{"compound": "PtAu", "space_group": "P4/nmm", "method": "EAM (force field)", "ΔE relative to the CuPt-type structure [meV atom⁻¹]": -76.10}